First-principles data

r2SCAN+rVV10 on r2SCAN geometries run on Ru (#194), (0001) cleavage with As replacing Ru atoms at the fracture plane, As coverage 3.95 atoms nm⁻² or 1 per 4 primitive 1×1 cells, no net cell charge, cleavage through a 2.13 Å interlayer gap (remark: not checked against measurements; r2SCAN probably overstates the clean faces' magnetism) finished: change in rigid work of separation per As atom relative to the pure crystal = -2.16 eV, rigid-block cohesive strength estimated at the separation of maximum traction in r2SCAN = 34.1 GPa, relative change in peak traction compared with the pure crystal, estimated at the r2SCAN peak opening = -18.7 %